Calculated properties

| Crystal | Symmetry | System | Functional | Result | expt. |
|---|---|---|---|---|---|
| trigonal Ga4N3As | P3m1, #156 | ε = +3% along [1-100], all other strain components zero | PET-MAD-S 1.6 (machine-learned potential) | lowest q = 0 optical phonon frequency ν_opt (minus sign if imaginary) 67.79 cm⁻¹ | - |
| orthorhombic Pd2B | Pnnm, #58 | ε = +2% along [001], all other strain components zero | DFT (PBEsol) | lowest q = 0 optical phonon frequency ν_opt (minus sign if imaginary) 93.85 cm⁻¹ | - |
| hexagonal AlNi2Mg | P6_3/mmc, #194 | - | MACE-MPA-0 (machine-learned potential) | lowest q = 0 optical phonon frequency ν_opt (minus sign if imaginary) 98.67 cm⁻¹ | - |
| zircon-type scandium vanadate | - | - | optB88-vdW | lowest q = 0 optical phonon frequency ν_opt (minus sign if imaginary) 79.52 cm⁻¹ | - |
| triclinic InZn3AgS5 | P1, #1 | external pressure of 4 GPa | r2SCAN meta-GGA | lowest q = 0 optical phonon frequency ν_opt (minus sign if imaginary) 40.63 cm⁻¹; relative permittivity ε_r (electronic contribution, averaged over directions) 5.809; long-wavelength refractive index n_∞ averaged over polarisation directions 2.410 | InZn3AgS5 (phase not stated) at ambient pressure: refractive index 2.43 (at 639 nm, along c, 298 K) |
| monoclinic BiBaSe3 | C2/m, #12 | - | PET-OMat-S (machine-learned potential) | lowest q = 0 optical phonon frequency ν_opt (minus sign if imaginary) 28.97 cm⁻¹ | - |
| orthorhombic Cu2GeSSe2 | Imm2, #44 | - | PET-MAD-S 1.6 (machine-learned potential) | lowest q = 0 optical phonon frequency ν_opt (minus sign if imaginary) 59.90 cm⁻¹ | - |
| NaAgHgGeSSe3 | P1 | +1% biaxial strain in the (010) plane | HSE06 hybrid DFT | lowest q = 0 optical phonon frequency ν_opt (minus sign if imaginary) 27.73 cm⁻¹ | - |